First-principles data

orthorhombic Mg3V2O8 in No. 64, Mg-site Na (site 2 of 2), 1 in 6 / r²SCAN+D3(BJ) / substitutional energy: 4.7 eV
tetragonal MgZr6Al in No. 123, Al-site Ga, 1 in 4 / HSE06 / substitutional energy: -0.1 eV
monoclinic Pt2SSe2Te in No. 8, S-site I (site 1 of 2), 1 in 6 / r2SCAN (remark: doubtful: it includes the strain energy of another functional's geometry) / substitutional energy: 0.7 eV
tetragonal CaPdBN in No. 129, Ca-site Ba, 1 in 16 / r²SCAN+SOC (remark: doubtful: it includes the strain energy of another functional's geometry) / substitutional energy: 1.2 eV
monoclinic CaMg2Au2 in No. 10, Au-site Ni, 1 in 12 / PBEsol / substitutional energy: 1.3 eV
orthorhombic MgZn2O3 in No. 38, Zn-site Cu (site 3 of 4), 1 in 8 / MS0 (remark: doubtful: it includes the strain energy of another functional's geometry) / substitutional energy: 1.6 eV
monoclinic Ag4Zn in No. 12, Zn-site Mg, 1 in 7 / PBEsol / substitutional energy: -0.5 eV
tetragonal BaMg6Al2 in No. 123, Mg-site Sn (12-fold site), 1 in 48 / TM (remark: doubtful: it includes the strain energy of another functional's geometry) / substitutional energy: -0.7 eV